Calculated properties

| Crystal | Space group | Method | Result |
|---|---|---|---|
| Au2RhBa6S | R3 | r2SCAN | states at the Fermi level per eV per atom of its element (Ba 5d) 0.79; states at the Fermi level per eV per atom of its element (Rh 4d) 0.15; states at the Fermi level per eV per atom of its element (Au 5d) 0.022; states at the Fermi level per eV per atom of its element (S 3p) 0.11 |
| Ba2LaIrO6 | C2/m | r2SCAN | states at the Fermi level per eV per atom of its element (Ba 5d) 0.070; states at the Fermi level per eV per atom of its element (La 5d) 0.13; states at the Fermi level per eV per atom of its element (La 4f) 0.046; states at the Fermi level per eV per atom of its element (Ir 5d) 1.89; states at the Fermi level per eV per atom of its element (O 2p) 0.19 |